{"formula": "OH-terminated amorphous SiO2 (4.1 OH nm⁻²)", "case": "C atom (in C10H31N5Ta; bonded to 3 H and N; one of 10 alike) of reacted Ta(NMe2)5 (turned into C10H31N5Ta (with H from the slab, on O)), surface coverage 0.69 nm⁻²", "xc": "PBEsol ΔSCF on r2SCAN+rVV10 geometries", "remark": "its lab check passed, but had no case like this; one small patch, and a learned potential made the glass; the surface is metastable, as it has a lower form; other products may be lower", "binding energy Eb of the carbon 1s level with respect to the vacuum level of the surface without adsorbates (calibrated to one measured line) [eV]": 290.60}
{"formula": "bare RuAl(110) surface", "case": "C atom (bonded to 2 H, N and C; one of 2 alike) of intact adsorbed HNEt2, surface coverage 1.00 nm⁻²", "xc": "RPBE ΔSCF on r2SCAN+rVV10 geometries", "remark": "its lab check passed, but had no case like this; the hole is probably overscreened in this small cell", "EB(C 1s) (EF = 0, calibrated to one experimental line) [eV]": 286.19}